formula & symmetry & functional & electron effective mass m$_{n}$* (density of states) [m_e] & N$_{c}$ at 300 K [per cm³] & splitting between the lowest and second-lowest conduction bands [eV] & hole effective mass m$_{p}$* [m_e] & m*$_{DOS}$,h [m_e] & valence band effective density of states N$_{v}$ at 300 K [per cm³] \\
\hline
orthorhombic AgIO$_{2}$F$_{2}$ & Cmcm & r²SCAN+rVV10 & 4.2 & 2.2e+20 & 0.00 & 2.9 & 9.8 & 7.7e+20 \\